First-principles data

When YMoB₄ (space group Pbam) (temperature: 193, mass of: B, mass: 92.0) is calculated with Boltzmann equation in r²SCAN, with B's mass set to 92, the coherence fraction κC/(κP + κC) at 193 K from r2SCAN BTE calculations with one element's mass modified is 0.89 %, the Γ_4ph/Γ_total of heat-carrying phonons at 193 K (r2SCAN, BTE, mass of one element changed) is 0.80 %, the κ-weighted median phonon MFP at 193 K with mass substitution on one element (Boltzmann transport, r2SCAN meta-GGA) is 116.6 nm, the κph,a (193 K, r2SCAN BTE, modified mass for one atomic species) is 24.52 W/m-K, the κL along b at 193 K (r2SCAN, phonon BTE, modified mass for one element) is 20.43 W/m-K and the lattice thermal conductivity along the c axis at 193 K (BTE, r2SCAN, one element's mass modified) is 22.83 W/m-K.